DFT results

the elementary step NH₃* + * → NH₂* + H* on Mo₅Si₃(110) with Si termination was studied in RPBE//rev-vdW-DF2 (remark: not checked against measurements), where its surface reaction energy ΔE, each adsorbate in its own cell equals -0.74 eV.

The etch step (*O)SiF(CH3)2 + H2O(g) → *OH + SiF(CH3)2(OH)(g) (H2O breaking the last Si-O back bond) on hydroxylated (101) face of α-cristobalite (SiO₂) bearing 4.9 Q³ silanols per nm² (supercell cross-section 1.63 nm²) was studied in RPBE//r2SCAN+rVV10 (remark: not checked against measurements), where its adsorption energy of the pre-reaction complex (negative if exothermic) equals -0.20 eV, its net energy change from isolated reactants to isolated products equals 0.15 eV, its energy of reaction from infinitely separated reactants to surface-bound products prior to desorption equals -0.15 eV and its desorption energy of the gas-phase product equals 0.30 eV.

One N2 molecule in amorphous-phase Zr₂Al₂O₇ (most stable site in a single supercell, center 1.53 Å from the nearest unperturbed host atom, shortest guest–host distance d(N–O) = 2.24 Å) was studied in PBE0-D3(BJ) on r2SCAN+rVV10 geometries (remark: not checked against measurements; a learned potential made the glass; bonds of the glass change; for the intact gas, which may also react with the glass), where its E_sol (vs. free gas, < 0 if bound) equals 1.65 eV.

The reaction Si3H8(g) → SiH(SiH3)2* + H* (dissociative adsorption; SiH(SiH3)2 goes to the Sn atom and H to the Ge atom) at neighbouring atoms of two dimers in one row (bare Ge and bare Sn) on clean Ge(001)-2×1 (2.56 nm² cell) was studied in RPBE//r2SCAN+rVV10 (remark: not checked against measurements), where its precursor-state adsorption energy before reaction (negative = bound) equals 0.51 eV.

Nb on Ge's site in Ge4Se3S (P-1) (an ordered alloy, on the 2i site with 1 S + 2 Se neighbours at a mean 2.53 Å) was studied in DD-RSH-CAM, where its q_min (lowest stable charge state) equals -1 e.

Within r2SCAN+rVV10, the band of the antisymmetric Al-O stretch of O bonded to two Al and Hf (mixed with the skeletal bend at Hf bonded to Cl and three O; 3 modes per cell) at the reacting site after the step O-H* + (O)2HfCl2* → (O)3HfCl* + HCl (earlier: HfCl4 binds at O-H and loses Cl as HCl, then the grafted group loses Cl as HCl to another O-H) on hydroxylated α-Al₂O₃(0001) with a bridging OH density of 15.3 nm⁻² (supercell cross-section 1.4 nm²) (remark: the product may have lower forms; less sure, as it couples to atoms that were held) is found to have a relative weight of the specified vibration in the band of 27 %.

Helium hopping between interstitial positions in IrAl (Pm3̄m) was studied in r²SCAN (remark: not checked against measurements; the real crystal is probably full of vacancies, unlike this ideal one), where its migration energy for three-dimensional diffusion excluding zero-point energy equals 0.94 eV and its Em (3D diffusion, with ZPE) equals 0.88 eV.

An ordered monolayer of the thiol C10H5F17S (R-SH → RS* + ½ H2, R = 1H,1H,2H,2H-perfluorodecyl) on (0001) face of bare rhenium was studied in BEEF-vdW on rev-vdW-DF2 geometries (remark: not checked against measurements; a small difference, which magnifies errors), where its incremental reaction energy per added molecule (2.54 → 3.05 nm⁻², negative if exothermic) equals -3.3 eV and its incremental reaction energy per added molecule (3.05 → 3.81 nm⁻², negative if exothermic) equals -2.1 eV.